Formula, Symmetry, Case, Functional, Remark, Specific surface energy [J/m^2]
(1 0 0) SrNiGa3 surface, No. 107, 4.3 Å film, DFT (PBEsol), -, 1.1
(1 1 0) Cr3CN surface, No. 63, 7.9 Å film, DFT (r2SCAN), -, 2.7
(0 1 0) ordered InP0.25As0.75 surface, No. 31, 17.1 Å film, DFT (r2SCAN), -, 0.6
YNiO3, Pnma, "(100) surface, 11.0 Å film", DFT (PBEsol), doubtful, 1.3
(1 1 0) Rb2NaRhF6 surface, No. 225, 6.0 Å film, r2SCAN+D3(BJ), -, 0.6
(1 1 0) ScNbRuRh surface, No. 216, 13.4 Å film, hybrid DFT (HSE06), doubtful: it includes the strain energy of another functional's geometry, 1.7
(11-20) Ag5Al3 surface, No. 160, 4.4 Å film, r2SCAN+D3(BJ)-ATM, doubtful: it includes the strain energy of another functional's geometry, 1.3
RhZn2Ga, P63/mmc, "(0001) surface, 11.9 Å film", TM, doubtful: it includes the strain energy of another functional's geometry, 1.4